{"compound": "ordered W0.5Mo0.5S2", "space_group": "P-6m2", "system": "neutral antisite tungsten on the molybdenum sublattice (WMo), 24-atom supercell, elemental reference states", "method": "PBE+rVV10L", "remark": "doubtful: it includes the strain energy of another functional's geometry", "E_f [eV]": 0.21}
{"compound": "WMoSSe3", "space_group": "P3m1", "system": "neutral Mo interstitial, 24-atom cell, from the pure elements", "method": "r²SCAN", "remark": "doubtful: it includes the strain energy of another functional's geometry", "E_f [eV]": 4.42}
{"compound": "Br4LiSb", "space_group": "R-3m", "system": "neutral antisite antimony on the lithium sublattice (SbLi), 24-atom supercell, elemental reference states", "method": "PET-OMat-S+D3(BJ) (machine-learned potential)", "E_f [eV]": 0.50}
{"compound": "MoNbTe4", "space_group": "P-6m2", "system": "neutral missing tellurium atom (VTe) (next to 3 Nb), 24-atom supercell, elemental reference states", "method": "optB88-vdW", "remark": "doubtful: it includes the strain energy of another functional's geometry", "E_f [eV]": 1.90}
{"compound": "InN3ScY", "space_group": "P3m1", "system": "neutral nitrogen interstitial (N_i), 24-atom supercell, elemental reference states", "method": "PET-MAD-S 1.6 (machine-learned potential)", "E_f [eV]": 3.06}
{"compound": "PtS2", "space_group": "P-3m1", "system": "neutral antisite sulfur on the platinum sublattice (SPt), 27-atom cell, S-rich growth conditions", "method": "PET-MAD-S 1.6+D3(BJ) (machine-learned potential)", "remark": "doubtful: it relaxed to a cell whose proportions differ from the given one's by over 8%", "E_f [eV]": 1.11}
{"compound": "Cu4KSe3", "space_group": "P4/mmm", "system": "neutral missing copper atom (VCu), 32-atom supercell, elemental reference states", "method": "r²SCAN", "E_f [eV]": 0.27}
{"compound": "FeAl6", "space_group": "Cmcm", "system": "neutral Fe vacancy, 28-atom cell, Al-rich", "method": "GGA-PBEsol", "E_f [eV]": 1.17}
{"compound": "Bi2InSbTe6", "system": "neutral missing tellurium atom (VTe) (next to 1 Bi and 2 Sb) in a sheet, 20-atom supercell, elemental reference states", "method": "PET-OMat-S (machine-learned potential)", "E_f [eV]": 1.12}
{"compound": "PtTl2", "space_group": "I4/mcm", "system": "neutral H interstitial, 24-atom cell, Tl-rich", "method": "LDA", "remark": "doubtful: it includes the strain energy of another functional's geometry", "E_f [eV]": -0.02}
{"compound": "CuIn2O4", "space_group": "Fd-3m", "system": "neutral missing copper atom (VCu), 28-atom supercell, elemental reference states", "method": "r²SCAN", "remark": "doubtful: it includes the strain energy of another functional's geometry", "E_f [eV]": 3.19}
{"compound": "Al2GaIn3N6", "space_group": "P3m1", "system": "neutral antisite aluminum on the indium sublattice (AlIn) (site 3 of 3), 36-atom supercell, elemental reference states", "method": "SevenNet-0 (machine-learned potential)", "E_f [eV]": -3.20}